Simulation summary

At the GGA-PBEsol level, the cadmium niobium fluoride CdNbF6 (Fm-3m) (remark: without LO-TO splitting) shows a highest phonon wavenumber at q = 0 (without LO–TO splitting) of 648 1/cm.

According to PBEsol+SOC, the potassium barium iridium oxide K2BaIrO4 (I-4m2) has a maximum atom-resolved spin moment of 1.395 Bohr magnetons and a maximum absolute local orbital moment of 0.076 Bohr magnetons.

At the r²SCAN level, Au8Ag3 (C2/m) shows an E_form of -0.06 eV/atom.

According to LDA, the hafnium silicide Hf5Si (Cmmm) (at 5 GPa) has a D(E) averaged from about 0.2 eV below to about 0.2 eV above EF of 0.937 states/eV per atom.